Computed values

Compound, Symmetry, Theory, CIELAB lightness L*, CIELAB a*, "CIELAB b* (+ yellow, − blue)", C* value in CIELAB color space
W₂Si, Fddd, DFT-r2SCAN, 77, 2, 3, 4
Zr₂PtSi, Amm2, DFT-r2SCAN, 77, -2, 6, 6
La₃Al₂Sn₄, C2/m, DFT-r2SCAN, 77, 2, 1, 2
Ca₂AuZn, Amm2, DFT-r2SCAN, 85, 4, 12, 13
CoRuSe2, P-4m2, r2SCAN+rVV10, 75, -4, 6, 8
TiTaCrIr, F-43m, DFT-r2SCAN, 83, 2, 1, 2
Pd₃CuAu, C2/c, DFT-r2SCAN, 83, 1, 6, 6
Sc₄Ni₂RhZn, R-3m, DFT-r2SCAN, 68, 2, 2, 3
Ti2PSe, R3m, DFT-r2SCAN, 71, 4, 8, 9
Mg₂NiCu₄Zn, P4/mmm, DFT-r2SCAN, 87, -1, 13, 13
CaRh₂Bi₂, P2₁/m, DFT-r2SCAN, 76, 2, 13, 13
Ba₃LaB₂₄, P4/mmm, DFT-r2SCAN, 60, -3, -2, 4
Mg₃AgAu, C2/m, DFT-r2SCAN, 93, -2, 3, 3
Y4Ni3Al16, P4/mmm, DFT-r2SCAN, 80, -1, -1, 2
Ti2WGe6, C222, DFT-r2SCAN, 79, -1, 1, 1
HfV₃B₄, Pmm2, DFT-r2SCAN, 75, 2, 1, 2